Simulation summary

RPA@r2SCAN predicts that Rb2SnH6 (space group P-3m1) has a formation energy of -0.04 eV/atom.
HSE gives Ta3Mo2 intermetallic (space group R-3m, no. 166) a formation energy of -0.20 eV/atom.
HSE predicts that LuRu (space group Pm-3m) has a formation energy of -0.53 eV/atom.
SevenNet-l3i5 (machine-learned potential) gives titanite-type CaGe2O5 (space group C2/c, no. 15) a formation energy of -2.07 eV/atom.
GGA-PBEsol gives Pb5SSe4 (space group I4/mmm) a formation energy of -0.54 eV/atom.
r2SCAN+D3(BJ)-ATM predicts that CuHg2AlSe4 (copper mercury aluminum selenide) (space group I-4, no. 82) has a formation energy of -0.50 eV/atom.
WC predicts that BiTaO4 (bismuth tantalum oxide) (space group I41/a, no. 88) has a formation energy of -2.29 eV/atom.
PET-OMat-S (machine-learned potential) gives Mg5S2SeTe2 (space group R3m) a formation energy of -1.12 eV/atom.